* Y3Ni2Cu3 (P-62m, hexagonal): MACE-MPA-0 (machine-learned potential) (remark: without LO-TO splitting) highest optical phonon frequency at Γ 175 cm⁻¹
* TiSnPtTe6 (Cm, monoclinic): r2SCAN+rVV10 volume per atom 29 Å^3/atom
* V5Ir (Cmmm, orthorhombic), at 2 GPa: DFT-r2SCAN volume per atom 13 Å^3/atom
* nickel disilicide (NiSi2) (C2/m, monoclinic), on the lattice of PtSi2: DFT-r2SCAN near-Fermi-level density of states (DOS, window half-width ≈ 0.2 eV) 0.306 states/eV per atom
* NaFeAlH6 (P312, trigonal): PBEsol+DMFT maximum PM-phase persistent d-shell moment 0.000 μ_B, maximum instantaneous local moment of a d shell 1.292 μ_B
* Pb3Si13 (R3m): vdW-DF (remark: doubtful: it includes the strain energy of another functional's geometry) formation energy 0.3 eV/atom
* MgIn2Se2S2 (C2, monoclinic): DFT-PBEsol volume per atom 26 Å^3/atom
* urea phase IV (CH4N2O), at 0.5 GPa: r2SCAN+D3(BJ) (remark: without LO-TO splitting) highest optical phonon frequency at Γ 3613 cm⁻¹
* Rb2PdNiH6 (P-3m1, trigonal): DFT-PBEsol elastic stiffness constant C44 5.49 GPa, Voigt-Reuss-Hill Poisson ratio ν_VRH 0.286, longitudinal sound speed in the polycrystalline material 3.470 km s⁻¹, S-wave velocity of the polycrystalline material 1.901 km s⁻¹, Debye temperature from elastic wave velocities 257.2 K
* Zr3Te2 (I4/mmm, tetragonal), +3% biaxial strain in the (001) plane: r2SCAN+rVV10 near-Fermi-level density of states (DOS, window half-width ≈ 0.2 eV) 0.466 states/eV per atom
* In2AlTeSe2 (Cm, monoclinic): HSE06+D3 shortest In–X distance (X in the first shell) 2.618 Å, d_max from In to its first coordination shell 2.807 Å
* V3MoC4 (P4/mmm, tetragonal): RPA@r2SCAN formation energy -0.3 eV/atom